First-principles data

Crystal; Symmetry; Case; Method; Remark; Ionization potential (IP) [eV]
CdHg2Te3; Cc; (010) surface, 13.8 Å film; N12; -; 4.71
rutile magnesium fluoride (101); -; 12.8 Å thick film; HSE12; -; 10.43
GaAlSe3; -; atomically thin sheet; HSE06; -; 6.75
Ba2CdZnO2S2 (11-20); P3m1; 8.2 Å thick film; HSE06; -; 5.11
α-yttrium fluorosulfide (100); P4/nmm; 20.5 Å thick film; SG4; -; 5.42
strontium iron niobate (010); P21/c; 11.1 Å thick film; HISS; not the ground state; 7.01
Cu2InAlSe4; I-42m; (100) surface, 11.3 Å film; PBEsol; -; 4.69
AgInGeO4 (100); I-4; 10.8 Å thick film; LDA; -; 7.25
TlFeBr3; Pnma; (010) surface, 7.6 Å film; HISS; -; 7.06
IrBiS (100); Pca21; 6.1 Å thick film; r²SCAN+rVV10+SOC; -; 4.57
magnesium titanate (010); P-1; 9.7 Å thick film; HSE06; -; 8.36
Rb2CdCl2Br2; I4/mmm; (100) surface, 10.4 Å film; BEEF-vdW; -; 6.31
AuSbS2 (100); P-1; 10.7 Å thick film; MGGAC; -; 6.09
Cs2PdS2 (010); Immm; 18.4 Å thick film; r²SCAN+SOC; -; 3.81
Ag2SnTe3; Cmc21; (110) surface, 13.5 Å film; PBEsol; -; 4.89
Ba4PbAt4; -; thin film exposing the (001) face, ca. 11 Å thick, in the ordered crystal's own setting, outermost At sites occupied by I; TASK; -; 2.62
RbIrTe2 (11-20); R-3m; 8.2 Å thick film; LDA; -; 3.47
CsRbHOCl (010); Cm; 6.5 Å thick film; r²SCAN+D4; -; 4.57
LuTeH (11-20); P-6m2; 5.8 Å thick film; SCAN+rVV10; -; 4.69
Sr5CaO6 (010); C2/m; 5.4 Å thick film; HSE12; -; 3.64
FeBi2HfO6 (010); P21/c; 6.0 Å thick film; HSE06; -; 4.32
NaTmS2O8 (010); P21/m; 3.4 Å thick film; HSE06; -; 8.27
Ba2CdB2O6; -; thin film exposing the (100) face, thickness ≈ 8 Å; PBEsol; -; 4.25
BaCuPS4 (100); I-4; 6.8 Å thick film; r2SCAN; -; 5.31
BaZrN2 (100); P4/nmm; 4.1 Å thick film; HSE06; -; 3.17
InAlO3 (11-20); R3c; 5.1 Å thick film; r2SCAN; -; 6.62
PtSiS; -; thin film exposing the (100) face, thickness ~9 Å, O replacing the outermost S atoms; MS-B86bl; -; 5.12
YBO2Se (100); Cmc21; 8.4 Å thick film; TASK; -; 5.10
LiSbS; P21/m; (100) surface, 8.8 Å film; PBEsol; -; 4.70
AsSe2; C2/m; atomically thin sheet, 3 ML; HSE06+D3; -; 5.11
AgHS; Ama2; (110) surface, 6.5 Å film; PBEsol; -; 5.42
RbHgBiBr6; P312; (11-20) surface, 3.7 Å film; mBEEF; -; 6.87